First-principles data

| crystal | space group | functional | strongest infrared line [cm-1] | strongest infrared line's intensity [km/mol] | total infrared intensity [km/mol] | highest polar longitudinal frequency [cm-1] | measured |
|---|---|---|---|---|---|---|---|
| orthorhombic Sr₂MgBi₂ | Cmc2₁, orthorhombic | r²SCAN+rVV10 and r²SCAN | 121 | 189 | 935 | 248 | - |
| rock salt RbF | - | r²SCAN | 158 | 268 | 268 | 273 | zone-centre LO phonon = 286 cm⁻¹ (NaCl structure, 80 K, inelastic neutron scattering) |
| chalcopyrite-type NaPN₂ | - | r²SCAN | 1029 | 1967 | 4920 | 1202 | - |
| triclinic Ca₂AgCuF₈ | P1̄, triclinic | r²SCAN and HSE06 | 250 | 562 | 2899 | 550 | - |
| Er₂Sn₂O₇ pyrochlore | - | r²SCAN | 345 | 3960 | 8097 | 707 | - |
| WF5 | C2/c | r²SCAN+U+rVV10 and HSE06 | 470 | 440 | 1611 | 748 | - |
| orthorhombic Fe₂(HPO₃)F₂ | Pnma, orthorhombic | r²SCAN+U and HSE06 | 1057 | 853 | 3853 | 2567 | - |
| monoclinic KBe₂B₃O₇ | C2/c, monoclinic | r²SCAN | 1187 | 2016 | 10681 | 1528 | - |